Computed values

Q: What does r2SCAN+rVV10 give for the reaction O-Zr(NMe2)3* + H2O → O-Zr(NMe2)2(OH)* + HNMe2 (co-reactant's ligand exchange; following O-H* + Zr(NMe2)4 → O-Zr(NMe2)3* + HNMe2; the grafted Zr is bonded to two O and one OH of the surface) on amorphous Ta2O5 with 4.7 OH per nm² (1.27 nm² cell) (remark: not checked against measurements; one patch of a glass that a learned potential made; the reference surface relaxed to a lower form; the starting fragment isn't quite the equation's)?
A: The adsorption energy before reaction (negative if bound) is -0.79 eV and the reaction energy ΔE, separated reactants → separated products, at the most favorable site found is -0.69 eV.

Task: estimate the RPBE//r2SCAN+rVV10 result for the reaction O-Ta(NMe2)4* + OH → O-Ta(NMe2)3(OH)* + NMe2 (ligand's substitution by a radical; following O-H* + Ta(NMe2)5 → O-Ta(NMe2)4* + HNMe2; the grafted Ta is bonded to one O of the surface) on low-cristobalite SiO2(101) with 4.9 single silanol groups per square nanometre (1.63 nm² supercell) (remark: not checked against measurements; an electron probably moves on adsorption; the surface has already gained unpaired spins).
Answer: adsorption energy before reaction (negative if bound) -2.33 eV

Task: estimate the HSE06-D3(BJ)//r2SCAN+rVV10 result for the etch step ClF3(g) → Cl (on 2 O) + 3 F (each on 1 Ti) (ClF3 breaking its Cl-F bond) on pristine tetragonal SrTiO3(001) with TiO2 termination (1.21 nm² supercell) (remark: not checked against measurements).
Answer: adsorption energy before reaction (negative if bound) -2.09 eV and reaction energy with the separated reactants as the zero of energy -5.69 eV

Task: estimate the RPBE//r2SCAN+rVV10 result for the etch step SOCl2(g) → Cl (on 1 Ga) + SOCl (on 1 As) (SOCl2 breaking its S-Cl bond) on bare (110)-oriented GaAs substrate (cell area 1.35 nm²) (remark: not checked against measurements).
Answer: reactant adsorption energy (negative if bound) 0.18 eV and product energy minus the sum of the isolated reactant energies -0.63 eV

Task: estimate the r2SCAN+rVV10 result for the ligand transfer F* + Ga(NMe2)3 → NMe2* + GaF(NMe2)2, which hands NMe2 to a top Al atom (originally bonded to 2 O and 2 F) on fluorinated α-Al2O3 (0001) surface with an F coverage of 10.2 nm⁻² (1.37 nm² supercell) (remark: not checked against measurements; the starting site has a lower form).
Answer: adsorption energy before reaction (negative if bound) -2.39 eV, reaction energy ΔE = E(separated products) − E(separated reactants) 0.08 eV, reaction energy with products still adsorbed, relative to the separated reactants -1.87 eV and reaction energy of the product desorption step 1.95 eV

Q: What does ωB97M-V//r2SCAN+rVV10 give for the ligand transfer F* + Al(CH3)3 → CH3* + AlF(CH3)2, which hands CH3 to a top In atom (originally bonded to 3 O and 3 F; already with 2 CH3 in place of as many F; already 2.7 Å from its original site) on F-terminated bixbyite In2O3(111) (3.4 F nm⁻²) (1.78 nm² supercell) (remark: not checked against measurements; the reagent may bind far more strongly at the surface's O)?
A: The adsorption energy before reaction (negative if bound) is -1.92 eV.

Q: What does RPBE//r2SCAN+rVV10 give for the ligand transfer F* + Hacac → acac* + HF, which hands acac to the added Ga atom (originally bonded to 6 F) on GaF3(01-12) + 1 GaF3 unit (2.01 nm² supercell) (remark: not checked against measurements)?
A: The adsorption energy before reaction (negative if bound) is -0.72 eV, the reaction energy with products still adsorbed, relative to the separated reactants is -0.15 eV and the net reaction energy including product desorption, relative to the separated reactants, for the lowest-energy surface form found is 0.47 eV.

Q: What does rev-vdW-DF2//r2SCAN+rVV10 give for the reaction HfCl4 → HfCl3* + Cl* (dissociative adsorption) on bare p(2×2) reconstruction of Si(100), dimers buckled (1.18 nm² supercell) (remark: not checked against measurements; a more strongly bound state lies off this path)?
A: The adsorption energy before reaction (negative if bound) is -1.13 eV.

Task: estimate the ωB97M-V//r2SCAN+rVV10 result for the ligand transfer F* + Ga(NMe2)3 → NMe2* + GaF(NMe2)2, which hands NMe2 to a top Si atom (originally bonded to 3 N and 1 F) on β-Si3N4(0001) with 6.0 F and 6.0 NH per nm² (1.50 nm² cell) (remark: not checked against measurements).
Answer: adsorption energy before reaction (negative if bound) -0.76 eV, reaction energy ΔE = E(separated products) − E(separated reactants) 0.16 eV, reaction energy with products still adsorbed, relative to the separated reactants -0.44 eV and reaction energy of the product desorption step 0.60 eV

Task: estimate the RPBE//r2SCAN+rVV10 result for the ligand transfer F* + AlCl(CH3)2 → Cl* + AlF(CH3)2, which hands Cl to a top Al atom (originally bonded to 6 F; already with 1 Cl in place of as many F) on sixfold-coordinated site on the α-AlF3 (01-12) surface (1.92 nm² supercell) (remark: not checked against measurements).
Answer: adsorption energy before reaction (negative if bound) -0.96 eV

Task: estimate the HSE06-D3(BJ)//r2SCAN+rVV10 result for the reaction O-H* + ZrCp(NMe2)3 → O-Zr(C5H5)(NMe2)2* + HNMe2 (first ligand exchange) on hydroxylated monoclinic HfO2(-111), with 2.3 terminal OH and 2.3 bridging OH per nm² (1.31 nm² cell) (remark: not checked against measurements).
Answer: adsorption energy before reaction (negative if bound) -1.62 eV, net reaction energy including product desorption, from separated reactants to separated products -1.15 eV, reaction energy ΔE, separated reactants → separated products, at the most favorable site found -3.43 eV, energy change from separated reactants to products still adsorbed on the surface -1.95 eV and E_des (product) 0.80 eV

Q: What does HSE06-D3(BJ)//r2SCAN+rVV10 give for the reaction GaCl3(g) → GaCl2* + Cl* (dissociative adsorption) at two atoms of one trimer (bare As and bare As) on clean (2×2)-reconstructed InAs(111)B surface (1.92 nm² supercell) (remark: not checked against measurements)?
A: The adsorption energy before reaction (negative if bound) is -1.27 eV and the reaction energy with the separated reactants as the zero of energy, to the product is -0.72 eV.

Task: estimate the ωB97M-V//r2SCAN+rVV10 result for the reaction SiCl2(g) + H* → SiHCl2* (insertion in a surface bond) at a surface Ge atom on Ge(111) surface covered with adsorbed hydrogen (1.25 nm² supercell) (remark: not checked against measurements).
Answer: adsorption energy before reaction (negative if bound) -0.32 eV and reaction energy with the separated reactants as the zero of energy, to the product -1.90 eV

Q: What does RPBE//r2SCAN+rVV10 give for the reaction H(g) + CH3* → CH4(g) (abstraction by a radical) at a surface C atom on diamond(001)-2×1 with the rest of the surface covered by H (with an H-terminated C neighbour, 1.01 nm² supercell) (remark: not checked against measurements)?
A: The adsorption energy before reaction (negative if bound) is 0.04 eV, the net reaction energy including product desorption, from separated reactants to separated products is -1.35 eV, the energy change from separated reactants to products still adsorbed on the surface is -1.29 eV and the E_des (product) is -0.06 eV.

Task: estimate the r2SCAN+rVV10 result for the reaction NH3(g) + Cl* → NH2* + HCl(g) (exchange with a surface group; the molecule's H atom bonds to the surface group's Cl atom, and the rest of the molecule stays on the surface) at a surface In atom on otherwise H-covered InN(0001) (H on three top atoms in four, a neighbouring In bears H, 1.30 nm² cell) (remark: not checked against measurements).
Answer: adsorption energy before reaction (negative if bound) -1.82 eV and net reaction energy including product desorption, from separated reactants to separated products 0.76 eV

Task: estimate the rev-vdW-DF2//r2SCAN+rVV10 result for the reaction Ge2H6(g) → GeH3* + GeH3* (dissociative adsorption; GeH3 goes to the Ge atom and GeH3 to the Sn atom) at neighbouring atoms of two dimers in one row (bare Ge and bare Sn) on otherwise H-covered Ge(001) with a (2×1) reconstruction (2.56 nm² supercell) (remark: not checked against measurements).
Answer: adsorption energy before reaction (negative if bound) -0.46 eV and reaction energy with the separated reactants as the zero of energy, to the product -1.65 eV

Task: estimate the RPBE//r2SCAN+rVV10 result for the ligand transfer Cl* + Zn(C2H5)2 → C2H5* + ZnCl(C2H5), which hands C2H5 to a top Pd atom (originally bonded to 4 Cl) on alpha-PdCl2(110) (1.55 nm² supercell) (remark: not checked against measurements).
Answer: adsorption energy before reaction (negative if bound) 0.47 eV, reaction energy ΔE = E(separated products) − E(separated reactants) 0.05 eV, reaction energy with products still adsorbed, relative to the separated reactants -0.14 eV and reaction energy of the product desorption step 0.19 eV

Task: estimate the r2SCAN+rVV10 result for the reaction AsH3(g) + CH3* → AsH2* + CH4(g) (exchange with a surface group; the molecule's H atom bonds to the surface group's C atom, and the rest of the molecule stays on the surface) at a surface Ga atom on otherwise bare GaP(001)-(2×4) with surface heterodimers (with an H-terminated P neighbour, 2.36 nm² supercell) (remark: not checked against measurements).
Answer: adsorption energy before reaction (negative if bound) -0.56 eV, net reaction energy including product desorption, from separated reactants to separated products -0.59 eV, energy change from separated reactants to products still adsorbed on the surface -0.72 eV and E_des (product) 0.14 eV

Task: estimate the RPBE//r2SCAN+rVV10 result for the ligand transfer F* + HI → I* + HF, which hands I to a top Al atom (originally bonded to 4 F and 2 O) on amorphous-state AlOF (1.39 nm² supercell) (remark: not checked against measurements; one site of one small amorphous model; the starting site has a lower form).
Answer: adsorption energy before reaction (negative if bound) -0.06 eV, reaction energy ΔE = E(separated products) − E(separated reactants) 0.68 eV, reaction energy with products still adsorbed, relative to the separated reactants 0.98 eV and reaction energy of the product desorption step -0.30 eV

Task: estimate the rev-vdW-DF2//r2SCAN+rVV10 result for the ligand transfer F* + Al(CH3)3 → CH3* + AlF(CH3)2, which hands CH3 to a top Zr atom (originally bonded to 6 F; already with 1 CH3 in place of as many F) on β-ZrF4 (100) surface (1.54 nm² supercell) (remark: not checked against measurements).
Answer: adsorption energy before reaction (negative if bound) -0.86 eV, reaction energy with products still adsorbed, relative to the separated reactants -0.44 eV and net reaction energy including product desorption, relative to the separated reactants, for the lowest-energy surface form found 0.44 eV

Task: estimate the r2SCAN+rVV10 result for the reaction Si-H* + ZnEt2 → Si-ZnEt* + C2H6 (ligand exchange on a hydrogen-ended surface) on 4H-polytype SiC(0001) carrying one H on every surface Si atom (cell area 0.98 nm²) (remark: not checked against measurements; on the hexagonally stacked one of this polytype's two terraces).
Answer: reactant adsorption energy (negative if bound) -0.39 eV, reaction energy after byproduct desorption, relative to the separated reactants -0.84 eV, relative energy of the adsorbed product state before desorption (separated reactants = 0) -1.05 eV and energy cost of releasing the product molecule from the surface into the gas phase 0.21 eV

Task: estimate the rev-vdW-DF2//r2SCAN+rVV10 result for the etch step *AlF + HF(g) → *AlF-F + H (on 1 N) (HF splitting its H-F bond) on AlN(0001) with ¾ ML of F (1 ML = one per top Al) (at a site with one Al that starts bonded to F at 1.67, N at 1.91, N at 1.93 and N at 1.93 Å, 1.00 nm² cell) (remark: not checked against measurements; the polar slab has an unscreened field).
Answer: reactant adsorption energy (negative if bound) -1.30 eV and product energy minus the sum of the isolated reactant energies -0.82 eV

Task: estimate the rev-vdW-DF2//r2SCAN+rVV10 result for the etch step CF4(g) → CF3 (on 3 Ti) + F (on 3 Ti) (CF4 breaking its C-F bond) on adsorbate-free TiN(111) ending in a top layer of Ti (0.93 nm² supercell) (remark: not checked against measurements; its electronic state is in doubt; r2SCAN+rVV10's magnetism here may be an artefact).
Answer: adsorption energy before reaction (negative if bound) -0.11 eV and reaction energy with the separated reactants as the zero of energy -3.77 eV

Task: estimate the HSE06-D3(BJ)//r2SCAN+rVV10 result for the reaction TiCl4 → TiCl3* + Cl* (dissociative adsorption) on bare MgO(100) (1.41 nm² cell) (remark: not checked against measurements).
Answer: adsorption energy before reaction (negative if bound) -2.84 eV and reaction energy ΔE, separated reactants → product, at the most favorable site found -1.08 eV

Q: What does ωB97M-V//r2SCAN+rVV10 give for the reaction NH2N(CH3)2(g) → NH2* + N(CH3)2* (dissociative adsorption; NH2 goes to the N atom and N(CH3)2 to the Ga atom) at two top atoms that face each other across a trough (bare Ga and bare N) on clean GaN (10-10) (1.32 nm² supercell) (remark: not checked against measurements)?
A: The adsorption energy before reaction (negative if bound) is -2.34 eV and the reaction energy with the separated reactants as the zero of energy, to the product is -1.66 eV.

Q: What does rev-vdW-DF2//r2SCAN+rVV10 give for the ligand transfer O* + Htfac → O-H* + tfac* (tfac = trifluoroacetylacetonate), which hands tfac to a top Sn atom (originally bonded to 5 O) on bare rutile SnO2(110) (1.29 nm² cell) (remark: not checked against measurements; sensitive to the slab's thickness)?
A: The adsorption energy before reaction (negative if bound) is -1.46 eV and the reaction energy with the separated reactants as the zero of energy is -2.49 eV.

Q: What does HSE06-D3(BJ)//r2SCAN+rVV10 give for the reaction AlMe3 → AlMe2* + Me* (dissociative adsorption) on bare InP(110) facet (1.47 nm² supercell) (remark: not checked against measurements)?
A: The adsorption energy before reaction (negative if bound) is -1.58 eV, the reaction energy with the separated reactants as the zero of energy, to the product is -1.52 eV and the reaction energy ΔE, separated reactants → product, at the most favorable site found is -1.59 eV.

Q: What does ωB97M-V//r2SCAN+rVV10 give for the reaction Zn(C2H5)2(g) → ZnC2H5* + C2H5* (dissociative adsorption; ZnC2H5 goes to the Sb atom and C2H5 to the In atom) at two bonded surface atoms (bare In and bare Sb) on clean InSb (110) (1.80 nm² supercell) (remark: not checked against measurements)?
A: The adsorption energy before reaction (negative if bound) is -0.99 eV and the reaction energy with the separated reactants as the zero of energy, to the product is -1.15 eV.

Q: What does r2SCAN+rVV10 give for the ligand transfer F* + Ti(NMe2)4 → NMe2* + TiF(NMe2)3, which hands NMe2 to a top Hf atom (originally bonded to 6 F) on (100)-oriented HfF4 surface (1.52 nm² supercell) (remark: not checked against measurements)?
A: The adsorption energy before reaction (negative if bound) is -2.05 eV, the reaction energy ΔE = E(separated products) − E(separated reactants) is -0.56 eV, the reaction energy with products still adsorbed, relative to the separated reactants is -2.01 eV and the reaction energy of the product desorption step is 1.46 eV.

Task: estimate the rev-vdW-DF2//r2SCAN+rVV10 result for the ligand transfer F* + Sn(acac)2 → acac* + SnF(acac), which hands acac to a top Zn atom (originally bonded to 5 F) on (110)-oriented ZnF2 surface (1.65 nm² supercell) (remark: not checked against measurements).
Answer: adsorption energy before reaction (negative if bound) -1.87 eV and reaction energy ΔE = E(separated products) − E(separated reactants) -0.57 eV

Q: What does RPBE//r2SCAN+rVV10 give for the reaction O-H* + SiH2Cl2 → O-SiH2Cl* + HCl (first ligand exchange) on hydroxylated β-Ga2O3(010), with 5.8 terminal OH and 5.8 bridging OH per nm² (1.37 nm² cell) (remark: not checked against measurements; includes a rearrangement of the surface; other bonds change too)?
A: The reactant adsorption energy (negative if bound) is 0.82 eV.